crystal & symmetry & system & functional & remark & result \\
\hline
tetragonal HfMnRhFe & P4/nmm, tetragonal & - & PBEsol & - & electronic density of states near the Fermi level (within about 0.4 eV) 0.871 states/eV per atom; spin polarization around the Fermi energy 47.23 %; highest spin magnetic moment among all atomic sites 3.150 μ_B; total energy with respect to the F-43m-ordered phase 49.68 meV atom⁻¹ \\
HfZr2Ru4Ge2Si2 & Immm & - & HSEsol & - & electronic density of states near the Fermi level (within about 0.4 eV) 0.399 states/eV per atom \\
orthorhombic B$_5$Al$_3$PSb$_7$ & Pmm2, orthorhombic & -1.6% uniaxial strain along [100] & r2SCAN & - & electronic density of states near the Fermi level (within about 0.4 eV) 0.073 states/eV per atom; strain energy 2.343 meV atom⁻¹; uniaxial stress σ (positive in tension) -2.140 GPa \\
orthorhombic SnMoS$_4$ & Pmma, orthorhombic & - & PBEsol & doubtful: the cell's symmetry or starting geometry may have kept it from a lower structure & electronic density of states near the Fermi level (within about 0.4 eV) 0.344 states/eV per atom \\
Rh4PtNi & Pm & - & HSEsol & - & electronic density of states near the Fermi level (within about 0.4 eV) 0.479 states/eV per atom; spin polarization around the Fermi energy -41.74 %; highest spin magnetic moment among all atomic sites 1.494 μ_B \\
cubic TaTe$_2$ (tantalum(IV) telluride) & Pa-3, cubic & - & r²SCAN+rVV10 & - & electronic density of states near the Fermi level (within about 0.4 eV) 1.142 states/eV per atom; energy relative to the 1T phase 390.1 meV atom⁻¹ \\
trigonal HfZr$_3$P$_4$ & P-3m1, trigonal & P-3m1 order with 20% unlike pairs & r2SCAN & - & electronic density of states near the Fermi level (within about 0.4 eV) 0.297 states/eV per atom; total energy with respect to the P3m1-ordered phase 0.027 meV atom⁻¹ \\
orthorhombic Ge$_5$CdSe$_4$Te$_2$ & Pmm2, orthorhombic & - & PBEsol & - & electronic density of states near the Fermi level (within about 0.4 eV) 0.368 states/eV per atom \\
CrAu5 & Pm & - & BEEF-vdW & - & electronic density of states near the Fermi level (within about 0.4 eV) 0.363 states/eV per atom; highest spin magnetic moment among all atomic sites 3.632 μ_B \\
LaNi3PtGa6 & Amm2 & - & HSE06 & - & electronic density of states near the Fermi level (within about 0.4 eV) 0.320 states/eV per atom \\
monoclinic MnFe$_5$CoGe & P2/m, monoclinic & +3% biaxial strain in the (100) plane & BEEF-vdW & - & electronic density of states near the Fermi level (within about 0.4 eV) 0.865 states/eV per atom; spin polarization around the Fermi energy -17.67 %; highest spin magnetic moment among all atomic sites 2.639 μ_B \\
Cu2PbSeS2 & Cc & - & r2SCAN & - & electronic density of states near the Fermi level (within about 0.4 eV) 0.563 states/eV per atom; Voigt–Reuss–Hill shear modulus 18.83 GPa; Young's modulus (Voigt–Reuss–Hill average) 51.41 GPa; VRH Poisson's ratio 0.365; isotropic aggregate V$_P$ 3.855 km s⁻¹; shear sound speed (polycrystalline) 1.778 km s⁻¹ \\
Ta5WRu6 & Immm & - & HSE06 & - & electronic density of states near the Fermi level (within about 0.4 eV) 0.397 states/eV per atom \\
monoclinic MnTaO$_4$ & P2/c, monoclinic & - & vdW-DF-cx & - & electronic density of states near the Fermi level (within about 0.4 eV) 0.265 states/eV per atom; spin polarization around the Fermi energy 97.74 %; highest spin magnetic moment among all atomic sites 3.572 μ_B \\
orthorhombic ZrMoSi & Pnma, orthorhombic & +2% biaxial strain in the (100) plane & LDA & - & electronic density of states near the Fermi level (within about 0.4 eV) 0.510 states/eV per atom \\
trigonal Ag$_8$CuIn$_3$ & P3m1, trigonal & - & r²SCAN+SOC & - & electronic density of states near the Fermi level (within about 0.4 eV) 0.286 states/eV per atom \\
trigonal Cu$_6$Hf$_2$TaAs$_6$ & P-31m, trigonal & -3% biaxial strain in the (11-20) plane & PBEsol & - & electronic density of states near the Fermi level (within about 0.4 eV) 0.375 states/eV per atom; strain energy 16.82 meV atom⁻¹; direction-averaged in-plane stress σ$_{ip}$ (positive for tension) -5.596 GPa \\
orthorhombic Ti$_3$Mo$_{13}$ & Amm2, orthorhombic & - & HSE06 & - & electronic density of states near the Fermi level (within about 0.4 eV) 0.511 states/eV per atom \\
orthorhombic Pb$_2$TeSe & Ima2, orthorhombic & on the lattice of In2TeSe & vdW-DF-cx & - & electronic density of states near the Fermi level (within about 0.4 eV) 0.340 states/eV per atom \\
Zr12In2SnBi & Fm-3 & - & PBEsol & doubtful: the average over energy may be far from the value at the Fermi level itself, and can even change the other way & electronic density of states near the Fermi level (within about 0.4 eV) 1.221 states/eV per atom \\
cubic LiIn$_3$ & Pm-3m, cubic & - & PBEsol & - & electronic density of states near the Fermi level (within about 0.4 eV) 0.379 states/eV per atom \\
orthorhombic Zr$_2$NbReS$_8$ & Imm2, orthorhombic & +1.5% uniaxial strain along [001] & r2SCAN & - & electronic density of states near the Fermi level (within about 0.4 eV) 0.274 states/eV per atom \\
hexagonal MnGe (manganese monogermanide) & P6/mmm, hexagonal & no spin & AM05 & - & electronic density of states near the Fermi level (within about 0.4 eV) 1.503 states/eV per atom \\
orthorhombic TaNb$_5$C$_6$ & Amm2, orthorhombic & on the lattice of TaNb5N6 & optB88-vdW & - & electronic density of states near the Fermi level (within about 0.4 eV) 0.708 states/eV per atom \\